{"compound": "CoPd4Al5", "space_group": "P4/mmm", "method": "MACE-MPA-0 (machine-learned potential)", "lowest q = 0 optical phonon frequency ν_opt (minus sign if imaginary) [1/cm]": 60.53}